Computed values

At the DFT (PBEsol) level, silver aluminum selenide (P3m1) (under uniaxial strain of +1% in the [1-100] direction) (remark: without LO-TO splitting) shows a highest phonon wavenumber at q = 0 (without LO–TO splitting) of 358 1/cm.
According to r2SCAN+SOC, barium hexafluoropalladate (Fm-3m) has an average volume per atom of 22.4 Å³ per atom.
At the r2SCAN meta-GGA level, Zr4NiCu (I422) shows an average volume per atom of 18.6 Å³ per atom.
According to r2SCAN meta-GGA, MgZn5S3Se3 (P3m1) (+2.4% biaxial strain in the (0001) plane) has a calculated electronic band gap of 2.18 eV.
At the r2SCAN meta-GGA level, Ca4SnP (P4/mmm) shows a c-axis resistivity–mean free path product of 27.38 10⁻¹⁶ Ω m².
According to PET-MAD-S 1.6 (machine-learned potential), NbRuC (P3m1) has a lowest optical phonon frequency at Γ (imaginary shown as negative) of 178.8 1/cm.
At the HSE12s level, Cu10InSn (C2/m) shows a calculated electronic band gap of 0.00 eV.
At the TPSS level, ZrMo3Se2Te6 (P3m1) (remark: doubtful: it includes the strain energy of another functional's geometry) shows a heat of formation of -0.47 eV/atom.
According to HSE06 hybrid DFT, Pb2SnBr6 (R-3m) (at 2 GPa) has a calculated minimum direct band gap of 2.813 eV.
According to r2SCAN meta-GGA, Re5Ga (Cmmm) (under biaxial strain of -1.5% in the (100) plane) (remark: without LO-TO splitting) has a highest phonon wavenumber at q = 0 (without LO–TO splitting) of 229 1/cm.
According to r2SCAN meta-GGA, HgZn3SSe3 (Cm) (remark: without LO-TO splitting) has a highest phonon wavenumber at q = 0 (without LO–TO splitting) of 295 1/cm.
According to SOGGA11, CaHfIr2Al (I-4m2) has a heat of formation of -0.87 eV/atom.
At the DFT (PBEsol) level, Cd4Hg3S6Se (R3m) (P = 1 GPa) (remark: without LO-TO splitting) shows a highest phonon wavenumber at q = 0 (without LO–TO splitting) of 298 1/cm.
According to r2SCAN meta-GGA, Sr2RuAlO6 (Fm-3m) (+0.5% biaxial strain in the (001) plane) (remark: not the ground state) has an average volume per atom of 11.5 Å³ per atom.
At the r2SCAN meta-GGA level, Zr2SSe3 (P-3m1) shows a calculated minimum direct band gap of 0.872 eV.
At the HSE06 hybrid DFT level, Sn6SiO8 (F-43m) (P = 10 GPa) shows a unit-cell edge length a of 9.839 Å, a theoretical density of 6.056 g/cm³, a mean distance to the closest neighbouring atom of 1.915 Å, a shortest Si–X distance (X in the first shell) of 1.617 Å, a d_max from Si to its first coordination shell of 1.617 Å and a relative volume variation of -14.82 %.